RPBE at r²SCAN's lattice run on monoclinic ZrO2 (space group P21/c), C on O's site next to Ta on Zr's site, charge -1, at a 4-fold site of O, C1 symmetry finished: C–Ta bond length at the defect = 1.987 Å